Calculated properties

Within HSE06 hybrid DFT, the (110) surface of ZrAuZn2 (space group Fm-3m) (9.0 Å film) is found to have a WF of 4.20 eV. Within optB86b-vdW, the (11-20) surface of PdNiSn2 (space group P-3m1) (8.0 Å film) is found to have a WF of 4.62 eV. the hexagonal C2 In1 Nb4 Ni1(11-20) surface (space group P-6m2, #187) (6.2 Å film) was studied in SG4, where its WF equals 3.46 eV. the rhombohedral Ag1 Cu1 Ni1 Sn1(10-10) surface (space group R-3m, #166) (3.8 Å film) was studied in DFT-LDA, where its WF equals 4.12 eV.